DFT results

Compound  Space group  Method  Result
Sn<sub>2</sub>RuZr<sub>6</sub>  P-62m  r2SCAN  resistivity × MFP, worst axis 25.6 ×10⁻¹⁶ Ω m²
Mg2Ag8Sn  C2/m  r2SCAN  minimum magnesium–silver bond distance d<sub>min</sub> 2.83 Å; shortest Ag–Ag distance 2.84 Å; minimum silver–tin bond distance d<sub>min</sub> 2.92 Å
Al<sub>3</sub>NiCo<sub>2</sub>Zr<sub>3</sub>  P-62m  r2SCAN  average cobalt spin moment with its induced spin polarisation included 0.57 Bohr magnetons
CuYCaS<sub>3</sub>  Cmcm  r2SCAN  effective mass of holes in the a direction 0.99 m_0; hole eff. mass (c direction) 1.0 m_0; m*<sub>h</sub>,b 2.9 m_0
ZnFe<sub>9</sub>Si<sub>2</sub>  I4/mmm  r2SCAN  interband contribution to ε<sub>2</sub> at 3 eV 14; interband contribution to ε<sub>2</sub> at 5 eV 6.3
HoGa3  Pm-3m  r2SCAN  compression modulus 76 GPa
LaPS  Pnma  r2SCAN  compression modulus 73 GPa
Sc8AsP3Se4  R-3m  r2SCAN  E<sub>form</sub> -1.83 eV per atom